Calculated properties

Crystal, Case, Method, Remark, Result
untwisted double-layer MoS2 with staggered AbA BcB stacking order, "vertical pressure P_z = 8 GPa, site labels in bottom-up order, uppercase anions", r2SCAN+rVV10, not checked against measurements, "vertical separation between the closest atomic planes of neighboring layers 2.598 angstrom; Δφ (electrostatic potential in vacuum, above minus below) -138.4 mV; rigid-layer shear mode frequency 40.6 cm⁻¹; rigid-layer LBM frequency 71.8 cm⁻¹; splitting between the two highest valence bands at K 157 meV; site-averaged interlayer electrostatic potential difference φ_upper − φ_lower -134.6 mV"
monolayer α-In2Se3 (tetrahedral side up) atop monolayer α-In2Se3 (tetrahedral side down) in the AbBcA BaCcB arrangement, "ε_xx = ε_yy = +1%, atomic planes listed from the bottom, A/B/C for anions and a/b/c for cations", LDA, not checked against measurements, "vertical separation between the closest atomic planes of neighboring layers 2.757 angstrom; Δφ (electrostatic potential in vacuum, above minus below) 42.8 mV; rigid-layer shear mode frequency 14.3 cm⁻¹; rigid-layer LBM frequency 24.1 cm⁻¹; site-averaged interlayer electrostatic potential difference φ_upper − φ_lower 43.6 mV"
a parallel bilayer of WS2 in AbA BcB stacking, "sites lettered from the bottom, anions in capitals", optB86b-vdW, not checked against measurements; sensitive to the choice of valence shells, vertical separation between the closest atomic planes of neighboring layers 3.069 angstrom
untwisted double-layer MoSe2 with staggered AbA BcB stacking order, "ε_xx = ε_yy = +4%, atomic planes listed from the bottom, A/B/C for anions and a/b/c for cations", rev-vdW-DF2, not checked against measurements; sensitive to the choice of valence shells, vertical separation between the closest atomic planes of neighboring layers 3.075 angstrom
bilayer of MoSSe (S-Mo-Se from the bottom) on MoSSe (Se-Mo-S from the bottom) in AbA BaB stacking, "bottom-up stacking notation, uppercase anions", r2SCAN+rVV10, not checked against measurements, vertical separation between the closest atomic planes of neighboring layers 3.108 angstrom; rigid-layer shear mode frequency 18.0 cm⁻¹; rigid-layer LBM frequency 33.6 cm⁻¹
single-layer GaS covered by an antiparallel SnS2 monolayer in the AbbA BaC arrangement, "stacking order: bottom → top, anions: uppercase, in-plane lattices: strained to match", optB86b-vdW, not checked against measurements; sensitive to the choice of valence shells, vertical separation between the closest atomic planes of neighboring layers 3.078 angstrom
bilayer of WSSe (Se-W-S from the bottom) on WSSe (S-W-Se from the bottom) in AbA BaB stacking, "bottom-up stacking notation, uppercase anions", r2SCAN+rVV10, not checked against measurements, vertical separation between the closest atomic planes of neighboring layers 3.296 angstrom; rigid-layer shear mode frequency 16.1 cm⁻¹; rigid-layer LBM frequency 27.2 cm⁻¹
"bilayer PtSe2 (antiparallel, AbC AcB stacking)", "vertical pressure P_z = 1 GPa, site labels in bottom-up order, uppercase anions", r2SCAN+rVV10, not checked against measurements, "vertical separation between the closest atomic planes of neighboring layers 2.833 angstrom; Δφ (electrostatic potential in vacuum, above minus below) 98.3 mV; rigid-layer shear mode frequency 19.3 cm⁻¹; rigid-layer LBM frequency 30.7 cm⁻¹; site-averaged interlayer electrostatic potential difference φ_upper − φ_lower 86.7 mV; areal density of electrons transferred from the bottom to the top layer -3.71 ×10¹² cm⁻²"
AbA-BcB-stacked parallel H-MoTe2 bilayer, "vertical pressure P_z = 0.5 GPa, site labels in bottom-up order, uppercase anions", r2SCAN+rVV10, not checked against measurements, "vertical separation between the closest atomic planes of neighboring layers 3.486 angstrom; Δφ (electrostatic potential in vacuum, above minus below) -60.3 mV; rigid-layer shear mode frequency 16.0 cm⁻¹; rigid-layer LBM frequency 26.0 cm⁻¹; splitting between the two highest valence bands at K 69 meV; site-averaged interlayer electrostatic potential difference φ_upper − φ_lower -57.2 mV"
antiparallel PtSe2/ZrS2 heterobilayer with AbC AcB stacking (PtSe2 on top), "stacking order: bottom → top, anions: uppercase, in-plane lattices: strained to match", optB86b-vdW, not checked against measurements; sensitive to the choice of valence shells, vertical separation between the closest atomic planes of neighboring layers 2.990 angstrom
"bilayer HfS2 (antiparallel, AbC AcB stacking)", "vertical pressure P_z = 8 GPa, site labels in bottom-up order, uppercase anions", optB86b-vdW, not checked against measurements; sensitive to the choice of valence shells, vertical separation between the closest atomic planes of neighboring layers 2.491 angstrom
an antiparallel bilayer of SnSe2 in AbC AcB stacking, "at -4% biaxial strain, sites lettered from the bottom, anions in capitals", LDA, not checked against measurements, "vertical separation between the closest atomic planes of neighboring layers 2.866 angstrom; Δφ (electrostatic potential in vacuum, above minus below) 19.3 mV; rigid-layer shear mode frequency 18.2 cm⁻¹; rigid-layer LBM frequency 28.8 cm⁻¹; site-averaged interlayer electrostatic potential difference φ_upper − φ_lower 27.7 mV"
"bilayer PtS2 (antiparallel, AbC AcB stacking)", "ε_xx = ε_yy = +4%, atomic planes listed from the bottom, A/B/C for anions and a/b/c for cations", rev-vdW-DF2, not checked against measurements; sensitive to the choice of valence shells, vertical separation between the closest atomic planes of neighboring layers 2.690 angstrom
AbbA BccB-stacked parallel InSe bilayer, "ε_xx = ε_yy = -2%, atomic planes listed from the bottom, A/B/C for anions and a/b/c for cations", optB86b-vdW, not checked against measurements; sensitive to the choice of valence shells, vertical separation between the closest atomic planes of neighboring layers 3.056 angstrom
bilayer van der Waals heterostructure of SnS2 on ZrS2 with parallel AbC AbC stacking, "stacking order: bottom → top, anions: uppercase, in-plane lattices: strained to match", r2SCAN+rVV10, not checked against measurements, "vertical separation between the closest atomic planes of neighboring layers 3.012 angstrom; Δφ (electrostatic potential in vacuum, above minus below) -9.3 mV; rigid-layer shear mode frequency 19.6 cm⁻¹; rigid-layer LBM frequency 36.0 cm⁻¹; areal density of electrons transferred from the bottom to the top layer 0.66 ×10¹² cm⁻²"
a bilayer of α-In2Se3-type Ga2S3 (fourfold side down) in AbBcA BaAcB stacking, "sites lettered from the bottom, anions in capitals", r2SCAN+rVV10, -, vertical separation between the closest atomic planes of neighboring layers 3.171 angstrom; rigid-layer shear mode frequency 15.7 cm⁻¹; rigid-layer LBM frequency 28.6 cm⁻¹